Calculated properties

We ran revPBE+D3 on EuCd2P2 (P-3m1) and found that its V/N is 21.8 Å^3/atom.

We ran r²SCAN-L on pyrite FeS<sub>2</sub> (No. 205) and found that its μ<sub>spin</sub>(Fe) is 0.00 Bohr magnetons.